Within r²SCAN+D4, the (110) surface of LaS₅ [Cmcm, No. 63] (remark: perhaps lowered by a distortion) is found to have a surface energy per unit area of 0.07 J/m2.
Experimentally, CaO2 (I4/mmm) has a formation enthalpy of -157.5 kcal/mol. Within r²SCAN, calcium peroxide [I4/mmm, No. 139] is found to have a ΔEf of -2.09 eV per atom.
In the lab, SiC (hexagonal, P63mc) shows a mean surface energy of 3 J/m². The (110) surface of 3C-SiC [F-43m] was studied in r²SCAN+rVV10, where its surface energy per unit area equals 3.42 J/m2.
Within Meep, on r²SCAN, Sc₂Ni₂Sn [P4/mbm, No. 127] is found to have a wire-grid polarizer extinction ratio at 193 nm of 14.5 dB and a transmittance of the wire-grid polariser at a wavelength of 193 nm of 28 %.
MgZn₂Se₃ [Cc, No. 9] was studied in r²SCAN, where its density equals 4.54 g cm⁻³, its decomposition energy (negative if stable) equals 13 meV/atom and its E_coh equals 3.09 eV per atom.
Ti₃OsB₄ [Pmmm, No. 47] was studied in r²SCAN, where its shear modulus equals 231 GPa and its Young's modulus (Y) equals 538 GPa.
Within r²SCAN, KAlSb₄ [Pnma, No. 62] is found to have an incompressibility of 24 GPa.
The (311) surface of KNiSbO₄ [Cm, No. 8] was studied in r²SCAN+U, where its surface energy per unit area equals 0.63 J/m2.
Nd₂Er₃Te₆ [C2/m, No. 12] was studied in r²SCAN+rVV10, where its volume per atom equals 31.7 Å³ per atom.
Within Meep, on r²SCAN, BaRhBi [C2/m, No. 12] (gap: HSE06, wavelength: 193, period: 40, width: 12, height: 150) is found to have a wire-grid polarizer extinction ratio at 193 nm of 30.3 dB and a transmittance of the wire-grid polariser at a wavelength of 193 nm of 49 %.
In experiments on HgS (α (cinnabar, hexagonal), P3121), the band gap is 2.0 eV. HgS [P63mc] was studied in HSE06, where its computed lowest direct bandgap equals 0.37 eV.
yttrium hafnate pyrochlore was studied in r²SCAN, where its maximum eigenvalue of the hole effective-mass tensor equals 1.38 m_e, its splitting between the top two valence bands at the VBM equals 0.00 eV, its minimum splitting between the top two valence bands near the VBM equals 0.00 eV and its splitting between the spin-up and spin-down valence band maxima equals 0.00 eV.